## surface reaction H<sub>2</sub>O* + F* ⟶ HF* + OH* on the Ru(0001) slab
RPBE//rev-vdW-DF2 results
remark: a lower minimum lies just before the saddle
activation energy E<sub>a</sub> (reference: reactants adsorbed separately): 0.32 eV

## surface reaction MoOF<sub>4</sub>* + Zn* ⟶ MoOF<sub>3</sub>* + ZnF* on the Mo(110) slab
r2SCAN+rVV10//rev-vdW-DF2 results
remark: the same calculation in rev-vdW-DF2 missed its lab check; only an estimate, as no saddle converged; further bonds break past the saddle
activation energy E<sub>a</sub> (reference: reactants adsorbed separately): 0.34 eV